{"compound": "monoclinic YTa(PO4)2(SO4)", "space_group": "Cc, no. 9", "method": "r²SCAN", "electron Frohlich coupling": 8.01, "hole Frohlich coupling": 8.23, "mean longitudinal polar phonon [meV]": 73}
{"compound": "monoclinic Sr2PdSn2O8", "space_group": "C2/m, no. 12", "method": "r²SCAN", "electron Frohlich coupling": 3.52, "electron polaron binding [meV]": 206, "electron polaron mass [m_e]": 6.0, "hole Frohlich coupling": 7.24, "mean longitudinal polar phonon [meV]": 55}
{"compound": "calcite-type gallium borate", "method": "r²SCAN", "electron Frohlich coupling": 2.05, "electron polaron binding [meV]": 165, "electron polaron mass [m_e]": 0.89, "mean longitudinal polar phonon [meV]": 80}
{"compound": "triclinic tungsten trioxide", "space_group": "P-1, no. 2", "method": "r²SCAN", "electron Frohlich coupling": 1.74, "electron polaron binding [meV]": 144, "mean longitudinal polar phonon [meV]": 81}
{"compound": "Ca4GeN4", "space_group": "P-1", "method": "r²SCAN", "electron Frohlich coupling": 1.08, "electron polaron binding [meV]": 69, "electron polaron mass [m_e]": 0.44, "mean longitudinal polar phonon [meV]": 63}
{"compound": "monoclinic YSnF7", "space_group": "P2_1, no. 4", "method": "r²SCAN", "electron Frohlich coupling": 4.78, "electron polaron binding [meV]": 248, "electron polaron mass [m_e]": 2.9, "mean longitudinal polar phonon [meV]": 48}
{"compound": "wurtzite-stannite Cu2ZnGeS4", "space_group": "Pmn21", "method": "r²SCAN", "electron Frohlich coupling": 0.239, "electron polaron binding [meV]": 8.8, "electron polaron mass [m_e]": 0.21, "hole Frohlich coupling": 0.478, "hole polaron binding [meV]": 18, "mean longitudinal polar phonon [meV]": 37}
{"compound": "rhombohedral CaSnN2", "space_group": "R-3m, no. 166", "method": "r²SCAN", "electron Frohlich coupling": 0.623, "electron polaron binding [meV]": 47, "electron polaron mass [m_e]": 0.23, "mean longitudinal polar phonon [meV]": 75}